| compound | symmetry | theory | cell volume per atom [Å^3/atom] |
|---|---|---|---|
| Hg6S5Se | No. 156 | DFT-PBE | 28 |
| Al2YLuO6 | No. 123 | SevenNet-0 (machine-learned potential) | 10 |